Formula & System & Method & Remark & Result \\
\hline
polar o-phase (Pca21) ZrO$_2$ (001) film with 2 layers of metal ions and vacuum on both sides & polar c axis, in-plane lattice parameters relaxed, as-cut surface areas, clean surfaces, faces labeled by the as-cut polarization & r2SCAN+rVV10 & not checked against measurements; the film left that phase as it relaxed, and what it became depends on the search & mean bond length in cation plane 1 from the P+ surface 2.057 Å; mean bond length in cation plane 2 from the P+ surface 2.057 Å \\
t-HfO$_2$ (001) slab in vacuum (P42/nmc, 5 cation layers) & Miller indices referred to a 3.6 × 3.6 × 5.2 Å cell, clean surface & r2SCAN+rVV10 & not checked against measurements; it may have no barrier to the lower form; only metastable & average nearest-neighbour bond length in cation plane 1 counted inwards from the surface (mean of upper and lower faces) 2.041 Å; average nearest-neighbour bond length in cation plane 2 counted inwards from the surface (mean of upper and lower faces) 2.101 Å; average nearest-neighbour bond length in cation plane 3 counted inwards from the surface (mean of upper and lower faces) 2.116 Å \\